| Compound | Case | Functional | Mean bond length ⟨r⟩ of the stretching bonds [Å] | Bond-projected interatomic force constant in Cartesian coordinates [eV/Å²] | Length of the H···Br hydrogen bond [Å] |
|---|---|---|---|---|---|
| hydroxylated (101) face of α-cristobalite SiO<sub>2</sub> with 4.9 OH nm⁻² present as single silanols | band of the O-H stretch of weakly hydrogen-bonded OH bonded to Si (the lower in wavenumber of 2 such; one mode per cell) at the reacting site before the step O-HfBr3* + H → O-HfBr2* + HBr (earlier: HfBr4 binds at O-H and loses Br as HBr), 1.6 nm² surface cell | r2SCAN+rVV10 | 0.969 | 45.1 | 2.40 |